First-principles data

Formula & Symmetry & Functional & Average nearest-neighbor distance at the 13-coordinate Pt site [angstrom] \\
\hline
MnFe2CoPt2 & P2/m & PBE & 2.763 \\
monoclinic CoPtSi$_{2}$ & P2$_{1}$, #4 & PBE & 2.717 \\